- CuBiIn4 (space group P4/mmm): DFT (PBEsol) density of states within about 0.4 eV of the Fermi level 0.415 states/eV per atom, highest zone-centre vibration of the computed cell 169.2 cm⁻¹
- Zn2YSi2 (space group P4/mmm): DFT (PBEsol) density of states within about 0.4 eV of the Fermi level 0.332 states/eV per atom, highest zone-centre vibration of the computed cell 469.1 cm⁻¹
- Ti3AlCo4 (space group Im-3m): MS2 density of states within about 0.4 eV of the Fermi level 0.469 states/eV per atom, spin polarisation near the Fermi level 76.35 %, largest spin moment on one atom 1.112 μB
- Ta3TiSi8 (space group C222): SCAN density of states within about 0.4 eV of the Fermi level 0.291 states/eV per atom
- Nb6Mn4CoPd (space group I4/mmm): DFT (PBEsol) density of states within about 0.4 eV of the Fermi level 0.808 states/eV per atom, spin polarisation near the Fermi level -0.53 %, shear modulus (Hill average) 69.55 GPa, Young's modulus (Hill average) 188.9 GPa, elastic constant C11 291.1 GPa, elastic constant C12 190.6 GPa
- AuZn (space group P4/nmm), in the AuAl lattice: HSEsol density of states within about 0.4 eV of the Fermi level 0.292 states/eV per atom
- Sc8In (space group I4/mmm): DFT (r2SCAN) density of states within about 0.4 eV of the Fermi level 1.568 states/eV per atom
- Co3InN (space group Pm-3m): r²SCAN+rVV10 density of states within about 0.4 eV of the Fermi level 0.396 states/eV per atom, spin polarisation near the Fermi level -52.13 %, largest spin moment on one atom 1.119 μB
- Ga5Sb3N6As2 (space group P3m1): HSEsol (remark: doubtful: this method may have relaxed the cell to another structure than the given one) density of states within about 0.4 eV of the Fermi level 0.203 states/eV per atom
- Ti2MoRu9 (space group P-3m1): DFT (r2SCAN) density of states within about 0.4 eV of the Fermi level 1.107 states/eV per atom
- Mg2RhIn3 (space group R-3m): r²SCAN+SOC density of states within about 0.4 eV of the Fermi level 0.351 states/eV per atom
- RuPt2 (space group C2/m): DFT (r2SCAN) density of states within about 0.4 eV of the Fermi level 1.270 states/eV per atom